Computed values

| formula | symmetry | case | theory | result |
|---|---|---|---|---|
| B2 iron rhodium | - | - | PET-OMat, on slabs that it relaxed and DFT didn't | mean surface energy of the equilibrium shape, from slabs that a learned potential alone relaxed 1.99 J/m²; share of the equilibrium shape on its main form of face, from slabs that a learned potential alone relaxed 69 %; flatness of the equilibrium shape, from slabs that a learned potential alone relaxed 1; elongation of the equilibrium shape, from slabs that a learned potential alone relaxed 1; sphericity of the equilibrium shape, from slabs that a learned potential alone relaxed 0.95 |
| wakefieldite (yttrium orthovanadate) | - | - | PET-OMat, on slabs that it relaxed and DFT didn't | mean surface energy of the equilibrium shape, from slabs that a learned potential alone relaxed 0.62 J/m²; share of the equilibrium shape on its main form of face, from slabs that a learned potential alone relaxed 64 %; flatness of the equilibrium shape, from slabs that a learned potential alone relaxed 1; elongation of the equilibrium shape, from slabs that a learned potential alone relaxed 1.74; sphericity of the equilibrium shape, from slabs that a learned potential alone relaxed 0.84 |
| rhombohedral calcium uranate | - | - | PET-OMat, on slabs that it relaxed and DFT didn't | mean surface energy of the equilibrium shape, from slabs that a learned potential alone relaxed 0.56 J/m²; share of the equilibrium shape on its main form of face, from slabs that a learned potential alone relaxed 99 %; flatness of the equilibrium shape, from slabs that a learned potential alone relaxed 1; elongation of the equilibrium shape, from slabs that a learned potential alone relaxed 1.81; sphericity of the equilibrium shape, from slabs that a learned potential alone relaxed 0.77 |
| dolomite-type BaTi(BO3)2 | R-3 | face: (0 0 1) | PET-OMat, on slabs that it relaxed and DFT didn't | mean surface energy of the equilibrium shape, from slabs that a learned potential alone relaxed 0.46 J/m²; share of the equilibrium shape on its main form of face, from slabs that a learned potential alone relaxed 100 %; flatness of the equilibrium shape, from slabs that a learned potential alone relaxed 1.5; elongation of the equilibrium shape, from slabs that a learned potential alone relaxed 1; sphericity of the equilibrium shape, from slabs that a learned potential alone relaxed 0.78; share of the equilibrium shape on {001}, from slabs that a learned potential alone relaxed 0.0 % |
| O5PSb | C2/c | - | PET-OMat, on slabs that it relaxed and DFT didn't | mean surface energy of the equilibrium shape, from slabs that a learned potential alone relaxed 0.82 J/m²; share of the equilibrium shape on its main form of face, from slabs that a learned potential alone relaxed 56 %; flatness of the equilibrium shape, from slabs that a learned potential alone relaxed 1.11; elongation of the equilibrium shape, from slabs that a learned potential alone relaxed 1.08; sphericity of the equilibrium shape, from slabs that a learned potential alone relaxed 0.87 |
| CsGdO2 | R-3m | - | PET-OMat, on slabs that it relaxed and DFT didn't | mean surface energy of the equilibrium shape, from slabs that a learned potential alone relaxed 0.23 J/m²; share of the equilibrium shape on its main form of face, from slabs that a learned potential alone relaxed 42 %; flatness of the equilibrium shape, from slabs that a learned potential alone relaxed 1.41; elongation of the equilibrium shape, from slabs that a learned potential alone relaxed 1; sphericity of the equilibrium shape, from slabs that a learned potential alone relaxed 0.86 |
| LiSbF6 | R-3 | - | PET-OMat, on slabs that it relaxed and DFT didn't | mean surface energy of the equilibrium shape, from slabs that a learned potential alone relaxed 0.12 J/m²; share of the equilibrium shape on its main form of face, from slabs that a learned potential alone relaxed 100 %; flatness of the equilibrium shape, from slabs that a learned potential alone relaxed 1; elongation of the equilibrium shape, from slabs that a learned potential alone relaxed 1.09; sphericity of the equilibrium shape, from slabs that a learned potential alone relaxed 0.80 |
| B2 YZn | Pm-3m | - | PET-OMat, on slabs that it relaxed and DFT didn't | mean surface energy of the equilibrium shape, from slabs that a learned potential alone relaxed 0.90 J/m²; share of the equilibrium shape on its main form of face, from slabs that a learned potential alone relaxed 93 %; flatness of the equilibrium shape, from slabs that a learned potential alone relaxed 1; elongation of the equilibrium shape, from slabs that a learned potential alone relaxed 1; sphericity of the equilibrium shape, from slabs that a learned potential alone relaxed 0.92 |
| ZrSiSe (zirconium silicon selenide) | P4/nmm | - | PET-OMat, on slabs that it relaxed and DFT didn't | mean surface energy of the equilibrium shape, from slabs that a learned potential alone relaxed 0.26 J/m²; share of the equilibrium shape on its main form of face, from slabs that a learned potential alone relaxed 86 %; flatness of the equilibrium shape, from slabs that a learned potential alone relaxed 11.75; elongation of the equilibrium shape, from slabs that a learned potential alone relaxed 1; sphericity of the equilibrium shape, from slabs that a learned potential alone relaxed 0.41 |
| monoclinic aluminum niobate | - | - | PET-OMat, on slabs that it relaxed and DFT didn't | mean surface energy of the equilibrium shape, from slabs that a learned potential alone relaxed 0.75 J/m²; share of the equilibrium shape on its main form of face, from slabs that a learned potential alone relaxed 31 %; flatness of the equilibrium shape, from slabs that a learned potential alone relaxed 1.13; elongation of the equilibrium shape, from slabs that a learned potential alone relaxed 1; sphericity of the equilibrium shape, from slabs that a learned potential alone relaxed 0.87 |
| F4La2S2Sr | I4/mmm | - | PET-OMat, on slabs that it relaxed and DFT didn't | mean surface energy of the equilibrium shape, from slabs that a learned potential alone relaxed 0.52 J/m²; share of the equilibrium shape on its main form of face, from slabs that a learned potential alone relaxed 28 %; flatness of the equilibrium shape, from slabs that a learned potential alone relaxed 1.13; elongation of the equilibrium shape, from slabs that a learned potential alone relaxed 1; sphericity of the equilibrium shape, from slabs that a learned potential alone relaxed 0.95 |
| ZnZr | Pm-3m | - | PET-OMat, on slabs that it relaxed and DFT didn't | mean surface energy of the equilibrium shape, from slabs that a learned potential alone relaxed 1.55 J/m²; share of the equilibrium shape on its main form of face, from slabs that a learned potential alone relaxed 36 %; flatness of the equilibrium shape, from slabs that a learned potential alone relaxed 1; elongation of the equilibrium shape, from slabs that a learned potential alone relaxed 1; sphericity of the equilibrium shape, from slabs that a learned potential alone relaxed 0.98 |
| F5RhZn | C2/c | - | PET-OMat, on slabs that it relaxed and DFT didn't | mean surface energy of the equilibrium shape, from slabs that a learned potential alone relaxed 0.50 J/m²; share of the equilibrium shape on its main form of face, from slabs that a learned potential alone relaxed 33 %; flatness of the equilibrium shape, from slabs that a learned potential alone relaxed 1.06; elongation of the equilibrium shape, from slabs that a learned potential alone relaxed 1.13; sphericity of the equilibrium shape, from slabs that a learned potential alone relaxed 0.92 |
| AlF5Zn | C2/c | - | PET-OMat, on slabs that it relaxed and DFT didn't | mean surface energy of the equilibrium shape, from slabs that a learned potential alone relaxed 0.53 J/m²; share of the equilibrium shape on its main form of face, from slabs that a learned potential alone relaxed 23 %; flatness of the equilibrium shape, from slabs that a learned potential alone relaxed 1.22; elongation of the equilibrium shape, from slabs that a learned potential alone relaxed 1.53; sphericity of the equilibrium shape, from slabs that a learned potential alone relaxed 0.91 |
| N2TeZr2 | P-3m1 | - | PET-OMat, on slabs that it relaxed and DFT didn't | mean surface energy of the equilibrium shape, from slabs that a learned potential alone relaxed 0.60 J/m²; share of the equilibrium shape on its main form of face, from slabs that a learned potential alone relaxed 42 %; flatness of the equilibrium shape, from slabs that a learned potential alone relaxed 1.51; elongation of the equilibrium shape, from slabs that a learned potential alone relaxed 1; sphericity of the equilibrium shape, from slabs that a learned potential alone relaxed 0.87 |